DFT results

Th5Sb3 [P6_3/mcm] by SevenNet-l3i5 (machine-learned potential) -> Hill-averaged shear modulus GH 21.40 GPa, Young's modulus (Voigt–Reuss–Hill average) 58.43 GPa, elastic tensor component C11 121.9 GPa, elastic tensor component C12 70.82 GPa, elastic tensor component C13 41.01 GPa, elastic tensor component C33 108.2 GPa
Ga3P2As [P3m1] by MACE-MPA-0 (machine-learned potential) -> Hill-averaged shear modulus GH 41.28 GPa, Young's modulus (Voigt–Reuss–Hill average) 105.2 GPa, elastic tensor component C11 138.3 GPa, elastic tensor component C12 50.37 GPa, elastic tensor component C13 43.48 GPa, elastic tensor component C33 146.2 GPa
PtIrCu2 [R3m] by SevenNet-l3i5 (machine-learned potential) -> Hill-averaged shear modulus GH 71.15 GPa, Young's modulus (Voigt–Reuss–Hill average) 192.9 GPa, elastic tensor component C11 387.2 GPa, elastic tensor component C12 204.9 GPa, elastic tensor component C13 127.6 GPa, elastic tensor component C33 330.8 GPa
wurtzite gallium monophosphide by GFN1-xTB (tight binding) -> Hill-averaged shear modulus GH 38.69 GPa, Young's modulus (Voigt–Reuss–Hill average) 97.82 GPa, elastic tensor component C11 125.6 GPa, elastic tensor component C12 46.58 GPa, elastic tensor component C13 32.86 GPa, elastic tensor component C33 146.4 GPa; vs experimental value: GaP (F-43m): shear modulus = 56 GPa (polycrystal, 298 K), Young's modulus = 142 GPa
Sr4AuInN2 [Amm2] by SevenNet-l3i5 (machine-learned potential) -> Hill-averaged shear modulus GH 19.11 GPa, Young's modulus (Voigt–Reuss–Hill average) 49.46 GPa, Voigt-Reuss-Hill Poisson ratio ν_VRH 0.294, longitudinal sound velocity vl (polycrystalline) 3.410 km s⁻¹, shear sound speed (polycrystalline) 1.841 km s⁻¹, Debye temperature derived from elastic moduli 208.1 K
KMgBi [P4/nmm] by DFT (r2SCAN) -> Hill-averaged shear modulus GH 14.30 GPa, Young's modulus (Voigt–Reuss–Hill average) 35.32 GPa, elastic tensor component C11 52.97 GPa, elastic tensor component C12 6.64 GPa, elastic tensor component C13 12.34 GPa
1T-vanadous chloride by rVV10 (remark: not the ground state) -> Hill-averaged shear modulus GH 15.84 GPa, Young's modulus (Voigt–Reuss–Hill average) 40.40 GPa, elastic tensor component C11 83.30 GPa, elastic tensor component C12 23.76 GPa, elastic tensor component C13 14.72 GPa, elastic tensor component C33 30.91 GPa
InGa2AlO6 [R3] by MACE-MPA-0 (machine-learned potential) -> Hill-averaged shear modulus GH 84.92 GPa, Young's modulus (Voigt–Reuss–Hill average) 220.7 GPa, elastic tensor component C11 334.8 GPa, elastic tensor component C12 148.6 GPa, elastic tensor component C13 103.7 GPa, elastic tensor component C33 284.6 GPa
Ba2ZrSnO6 [P4/mmm] by SevenNet-0 (machine-learned potential) -> Hill-averaged shear modulus GH 84.94 GPa, Young's modulus (Voigt–Reuss–Hill average) 213.5 GPa, elastic tensor component C11 259.5 GPa, elastic tensor component C12 96.32 GPa, elastic tensor component C13 85.57 GPa, elastic tensor component C33 261.8 GPa
Li4Au2SiSn [R3m] by MACE-MPA-0 (machine-learned potential) -> Hill-averaged shear modulus GH 31.22 GPa, Young's modulus (Voigt–Reuss–Hill average) 80.81 GPa, elastic tensor component C11 125.5 GPa, elastic tensor component C12 39.01 GPa, elastic tensor component C13 32.37 GPa, elastic tensor component C33 131.1 GPa
Ba3PbO [Pm-3m], at the lattice parameters of Sr3PbO by MACE-MPA-0 (machine-learned potential) -> Hill-averaged shear modulus GH 38.89 GPa, Young's modulus (Voigt–Reuss–Hill average) 99.87 GPa, elastic tensor component C11 140.3 GPa, elastic tensor component C12 45.46 GPa, elastic tensor component C44 34.05 GPa, Voigt-Reuss-Hill Poisson ratio ν_VRH 0.284
MnGaSe2I [P2/m] by MACE-MPA-0 (machine-learned potential) (remark: not the ground state) -> Hill-averaged shear modulus GH 10.23 GPa, Young's modulus (Voigt–Reuss–Hill average) 27.85 GPa, Voigt-Reuss-Hill Poisson ratio ν_VRH 0.361, longitudinal sound velocity vl (polycrystalline) 3.090 km s⁻¹, shear sound speed (polycrystalline) 1.439 km s⁻¹, Debye temperature derived from elastic moduli 159.8 K
rock-salt lead monoselenide [Fm-3m] by DFT (LDA) -> Hill-averaged shear modulus GH 32.21 GPa, Young's modulus (Voigt–Reuss–Hill average) 81.72 GPa, elastic tensor component C11 152.7 GPa, elastic tensor component C12 11.86 GPa, elastic tensor component C44 17.90 GPa, Voigt-Reuss-Hill Poisson ratio ν_VRH 0.269; vs experimental value: shear modulus = 25.9 GPa (clausthalite), Young's modulus = 64.3 GPa (polycrystal, resonant ultrasound spectroscopy), C11 = 117.8 GPa (cubic, single crystal, 298 K), C12 = 19.3 GPa (rock salt, 298 K), C44 = 15.91 GPa (298 K), Poisson's ratio = 0.28
GaB2P3 [I-4m2] by PET-OMAD-S (machine-learned potential) -> Hill-averaged shear modulus GH 78.63 GPa, Young's modulus (Voigt–Reuss–Hill average) 195.6 GPa, elastic tensor component C11 240.5 GPa, elastic tensor component C12 50.30 GPa, elastic tensor component C13 82.54 GPa, elastic tensor component C33 235.5 GPa
1T-SnSe2 [P-3m1] by PET-MAD-S 1.6+D3(BJ) (machine-learned potential) -> Hill-averaged shear modulus GH 19.33 GPa, Young's modulus (Voigt–Reuss–Hill average) 49.44 GPa, elastic tensor component C11 106.7 GPa, elastic tensor component C12 39.51 GPa, elastic tensor component C13 14.58 GPa, elastic tensor component C33 37.94 GPa
Fe5CoNi4 [C2/m] by PET-OMat-S (machine-learned potential) -> Hill-averaged shear modulus GH 72.32 GPa, Young's modulus (Voigt–Reuss–Hill average) 188.9 GPa, Voigt-Reuss-Hill Poisson ratio ν_VRH 0.306, longitudinal sound velocity vl (polycrystalline) 5.522 km s⁻¹, shear sound speed (polycrystalline) 2.920 km s⁻¹, Debye temperature derived from elastic moduli 434.1 K